Computed values

HSE06 gives Pd incorporated on the Ga sublattice in ZB GaAs (net charge -1, S = 1 spin state, roughly trigonal (C_3v)) (remark: the ground state is unsure; sensitive to the k-mesh) a sum of As atomic spin populations of 1.02 electrons, a sum of Ga atomic spin populations of 0.26 electrons and a sum of Pd atomic spin populations of 0.72 electrons.